Computed values

We ran r²SCAN+D3(BJ) on Sn5ZnO6 (Pm) and found that its ΔEf is -1.39 eV/atom. We ran DFT-PBE on orthorhombic ordered Si0.5Sn0.5 (Pmm2) and found that its volume per atom is 27.8 A^3/atom. We ran DFT-PBEsol on C54 TiGe2 and found that its density of electronic states g(E) within roughly 0.4 eV on either side of the Fermi level is 0.387 states/eV per atom. We ran PBE+D3(BJ) on Ta incorporated on the Nb sublattice in hexagonal NbMo3Se8 (P-6m2) (substitution level 1/4) and found that its unit cell dimension a is 3.314 Å, its unit-cell edge length c is 25.33 Å, its average of the 6 shortest interatomic distances from the doping site is 2.569 Å and its volume change per atom is 0.036 %. When a sheet of BiSb3Te4Se2 is calculated with PBEsol+D3(BJ), the theoretical VBM–CBM gap is 0.63 eV. When neutral antisite Cu on the Al sublattice (next to 3 Ag and 9 Al) in trigonal Ag2CuAl3 (P3m1) (supercell size: 24 atoms, reference: pure elements) is calculated with DFT-PBE, the energy of formation is 0.09 eV. We ran rev-vdW-DF2 on a 2D sheet of orthorhombic ordered MoS0.5Te1.5 (Pmc21) (1L nanosheet) (remark: doubtful) and found that its electron affinity is 3.82 eV. When a sheet of HfPtSSe3 (Pm) (1 layer) is calculated with PBE+D3(BJ), the energy of cleavage is 0.50 J m⁻². When Co incorporated on the Ni sublattice in trigonal MnFeNi (P3m1) (11.1% Co-doped) is calculated with DFT-r2SCAN (remark: doubtful: the cells may be in different spin or electronic states, so their differences needn't come from the stated change), the average of the 12 shortest interatomic distances from the doping site is 2.572 Å. We ran DFT (LDA) on In incorporated on the Zn sublattice in monoclinic Be3ZnO3Se (Pm) (substitution level 1/4) (remark: doubtful: it includes the strain energy of another functional's geometry) and found that its ΔE_sub is 1.50 eV. When a sheet of W2S3Se (C2/m) (2 layers) is calculated with PBE+D3(BJ), the ionisation energy is 5.45 eV. We ran DFT-r2SCAN on trigonal ZrTa2C3 (P-3m1) and found that its volume per atom is 11.7 A^3/atom.